Crystal, Case, Method, Remark, "TS energy shift, covered minus clean surface, gas-referenced [eV]"
reaction Ru(cymene)(tmm)* + O* → Ru(CH2C(CH)CH2)(cymene)* + OH* on Ru(0001) precovered with 5.0 O per nm², "1.59 nm² cell, cymene: p-cymene, tmm: trimethylenemethane", RPBE//rev-vdW-DF2, the clean surface's cell may differ in width, 0.60